{"formula": "WRu2Si", "sg": "P4/mmm", "xc": "PBEsol+DMFT", "largest lasting moment of a d shell in the paramagnet [μB]": 0.070, "largest instantaneous moment of a d shell [μB]": 1.453, "mass enhancement of the quasiparticles": 1.074}
{"formula": "TaPt2Ni", "sg": "I4/mmm", "xc": "PBEsol+DMFT", "largest lasting moment of a d shell in the paramagnet [μB]": 0.082, "largest instantaneous moment of a d shell [μB]": 1.015, "mass enhancement of the quasiparticles": 1.205}
{"formula": "LiRhPdZn", "sg": "F-43m, cubic", "xc": "PBEsol+DMFT", "largest lasting moment of a d shell in the paramagnet [μB]": 0.103, "largest instantaneous moment of a d shell [μB]": 1.006, "mass enhancement of the quasiparticles": 1.154}
{"formula": "VSnS3Se", "sg": "P3m1, trigonal", "case": "lattice parameters set to VPtS3Se values", "xc": "PBEsol+DMFT", "largest lasting moment of a d shell in the paramagnet [μB]": 0.886, "largest instantaneous moment of a d shell [μB]": 1.959, "mass enhancement of the quasiparticles": 1.815}
{"formula": "TaPd", "sg": "P4/mmm, tetragonal", "xc": "PBEsol+DMFT", "largest lasting moment of a d shell in the paramagnet [μB]": 0.022, "largest instantaneous moment of a d shell [μB]": 0.827, "mass enhancement of the quasiparticles": 1.011}
{"formula": "CaVBr5Cl", "sg": "P1, triclinic", "xc": "PBEsol+DMFT", "largest lasting moment of a d shell in the paramagnet [μB]": 1.127, "largest instantaneous moment of a d shell [μB]": 1.756}
{"formula": "TiZn3", "sg": "P63/mmc, hexagonal", "xc": "PBEsol+DMFT", "largest lasting moment of a d shell in the paramagnet [μB]": 0.230, "largest instantaneous moment of a d shell [μB]": 1.808, "mass enhancement of the quasiparticles": 1.208}
{"formula": "TiMoSeTe3", "sg": "P3m1", "xc": "PBEsol+DMFT", "largest lasting moment of a d shell in the paramagnet [μB]": 0.116, "largest instantaneous moment of a d shell [μB]": 1.803, "mass enhancement of the quasiparticles": 1.132}
{"formula": "BaMnNiAs2", "sg": "F222", "xc": "PBEsol+DMFT", "largest lasting moment of a d shell in the paramagnet [μB]": 2.555, "largest instantaneous moment of a d shell [μB]": 3.026}
{"formula": "RuCuAl4", "sg": "P3m1, trigonal", "xc": "PBEsol+DMFT", "largest lasting moment of a d shell in the paramagnet [μB]": 0.220, "largest instantaneous moment of a d shell [μB]": 1.507, "mass enhancement of the quasiparticles": 1.175}
{"formula": "MoCu2Ni", "sg": "P4/mmm, tetragonal", "xc": "PBEsol+DMFT", "largest lasting moment of a d shell in the paramagnet [μB]": 0.624, "largest instantaneous moment of a d shell [μB]": 1.909, "mass enhancement of the quasiparticles": 1.384}
{"formula": "Ti3O", "sg": "R-3c, rhombohedral", "case": "lattice parameters set to Zr3O values", "xc": "PBEsol+DMFT", "largest lasting moment of a d shell in the paramagnet [μB]": 0.247, "largest instantaneous moment of a d shell [μB]": 1.681, "mass enhancement of the quasiparticles": 1.415}